## LaZrNi₈B₂ (P6/mmm), neutral V_B center, 36 atoms per supercell
DFT (r2SCAN) results
electronic density of states near the Fermi level (within about 0.4 eV): 0.600 states/eV per atom

## Ni₃Co₄Al (P4/mmm)
DFT (PBEsol) results
electronic density of states near the Fermi level (within about 0.4 eV): 1.168 states/eV per atom
spin polarization near the Fermi level: -60.07 %
maximum site-projected spin moment: 1.520 μ_B
spin-orbit-induced magnetic anisotropy energy (positive for an easy axis): 0.105 meV atom⁻¹
E_MCA/V (easy axis positive): 1.581 MJ/m³
mL (most magnetic element): 0.080 μ_B